formula, symmetry, system, functional, remark, result
K2AgAuCl5F, "Fmm2, no. 42", -, PBEsol, -, volume per atom 25 Å³ per atom
HfPdNiAl, "F-43m, no. 216", in the HfPdAuAl lattice, LDA, -, magnetic moment 0.0 Bohr magnetons per atom
SnGe2, "P6_222, no. 180", -, PET-OMAD-S (machine-learned potential), -, volume per atom 21 Å³ per atom
Ni2Cu2Al3, I4mm, -2.4% biaxial strain in the (001) plane, rev-vdW-DF2, -, DOS within ~0.2 eV of EF 0.312 states/eV per atom
zinc-blende CoN, -, ε_biax = -1% in the (110) plane, CHGNet 0.3.0 (machine-learned potential), -, volume per atom 10 Å³ per atom
ZnN6, C2, -, r²SCAN0, -, computed minimum vertical band gap 6.158 eV
Cs4MoS4, "P-43m, no. 215", in the Rb4MoS4 lattice, PBEsol, without LO-TO splitting, highest phonon wavenumber at q = 0 (without LO–TO splitting) 384 cm-1
CrIr2Ge, "Fm-3m, no. 225", -, TM, -, DOS within ~0.2 eV of EF 0.612 states/eV per atom; Fermi-surface average of vF 2.502 10⁵ m/s; spin polarization around the Fermi energy 95.30 %; maximum local spin moment 2.831 Bohr magnetons
HfSSe, P63mc, -, r²SCAN+rVV10, -, ΔHf -1.7 eV atom⁻¹
Nb2V2PdIn, "Cmm2, no. 35", -0.8% [010] uniaxial strain, PBEsol, -, volume per atom 16 Å³ per atom
K2FeFCl4, "P4/mmm, no. 123", -, r2SCAN, not the ground state; doubtful, conduction-band effective mass 8.86 m₀
Rh4CuZnGa2, P4/mmm, -, PET-MAD-S 1.6 (machine-learned potential), -, c44 101.7 GPa; Poisson's ratio (Voigt–Reuss–Hill average) 0.301; vL (polycrystal) 5.340 km/s; transverse elastic wave velocity in the polycrystal 2.851 km/s; Debye characteristic temperature from elastic data 400.7 K
Pt5Si3, "Pbam, no. 55", -, PET-OMAD-S (machine-learned potential), -, ΔHf -0.6 eV atom⁻¹
Ti3ZrC3, "Cmcm, no. 63", in the Ti3VC3 lattice, revTPSS, -, DOS within ~0.4 eV of EF 0.382 states/eV per atom
TaMo, "Fd-3m, no. 227", -, PBEsol, -, B0 244 GPa
CoMoSe4, P2/c, -, HSE06, -, ΔHf -0.3 eV atom⁻¹